DFT results

Ag2AlBS4 (I-4) (+1.5% biaxial strain parallel to (001), zero out-of-plane strain) was studied in LAK, where its calculated smallest direct gap equals 2.998 eV. Within HSE06, B5P4Sb (Imm2) is found to have a calculated smallest direct gap of 1.247 eV.